crystal & system & theory & remark & mean Born effective charge of O along a [e] & mean Born effective charge of O along b [e] & mean Born effective charge of O along c [e] \\
\hline
8-formula-unit anatase TiO$_{2}$ supercell with 1 Sn substituted for Ti & (001) thin film, -2% in-plane biaxial strain, P-42m, ideal anatase cell setting with a ≤ b & PBEsol on r2SCAN+rVV10 geometries & not checked against measurements; its symmetry isn't settled & -3.07 & -3.07 & -2.64 \\
Ruddlesden-Popper Sr5Ti4O13 & (001) film at +0.5% biaxial strain, space group Ccc2, the ideal Ruddlesden-Popper cell's axes a ≤ b & PBEsol on r2SCAN+rVV10 geometries & not checked against measurements; its symmetry isn't settled & -3.13 & -3.13 & -3.01 \\
TiO$_{2}$:Al (rutile, 2 Al_Ti + 1 V_O in 8 f.u.) & most stable candidate in the search, +1% biaxially strained (001) layer with Cm symmetry, rutile prototype axes with b ≥ a & PBEsol on r2SCAN+rVV10 geometries & not checked against measurements & -2.49 & -2.49 & -3.02 \\
anatase TiO2 with 1 Zr for Ti in 8 formula units & (101) film at 0% biaxial strain, space group P-42m, the ideal anatase cell's axes & PBEsol on r2SCAN+rVV10 geometries & not checked against measurements & -3.21 & -3.21 & -2.80 \\